HSE06 run on KAg2PCl6 [R3], ε_biax = +1% in the (0001) plane (remark: doubtful) finished: harmonic mean of the directional hole effective masses = 2.100 mₑ
r2SCAN run on CuBS2 [P2_1], [001] axis strained by +1.5%, remaining dimensions unchanged (remark: doubtful) finished: harmonic mean of the directional hole effective masses = 1.620 mₑ
PBEsol run on Rb2SrSn2S4 [C2/m], -1% biaxial strain in the (001) plane (remark: doubtful) finished: harmonic mean of the directional hole effective masses = 0.490 mₑ
rVV10 run on C10H8Cl2CuI2N2 [P-1], uniaxial strain ∥ [100]: +1.5% finished: harmonic mean of the directional hole effective masses = 1.953 mₑ, highest spin moment of any atom = 0.530 Bohr magnetons, elastic strain energy = 0.179 meV/atom, uniaxial stress (+ tensile, − compressive) = 0.169 GPa
r2SCAN run on LiNb13O33 (lithium niobium oxide) [C2/m], strained +0.75% in shear between [100] and [010] (remark: doubtful: the cells may differ in a second way, such as a distortion that only some of them made, so their differences needn't come from the stated change) finished: harmonic mean of the directional hole effective masses = 7.738 mₑ, elastic strain energy = -0.002 meV/atom
PBEsol run on Pb3In2O6 (lead indium oxide) [I4/mmm] finished: harmonic mean of the directional hole effective masses = 1.184 mₑ, median optical transition energy = 4.455 eV
r2SCAN+D3(BJ) run on C6H6N2O4S [Cc], at a pressure of 1.5 GPa (remark: doubtful) finished: harmonic mean of the directional hole effective masses = 2.514 mₑ
GLLB-SC run on Cd3Zn2Se3TeS [Cm] finished: harmonic mean of the directional hole effective masses = 0.542 mₑ
PBEsol run on Ca2TiO4 (calcium titanium oxide) [P4_122] (remark: doubtful) finished: harmonic mean of the directional hole effective masses = 2.003 mₑ
HSEsol run on magnesium aluminum oxide [R3m] (remark: doubtful) finished: harmonic mean of the directional hole effective masses = 2.064 mₑ
MGGAC run on AgScSe2 (silver scandium selenide) [P3m1] finished: harmonic mean of the directional hole effective masses = 0.429 mₑ
PBEsol run on SnMg7S6Se2 [P3m1] finished: harmonic mean of the directional hole effective masses = 3.394 mₑ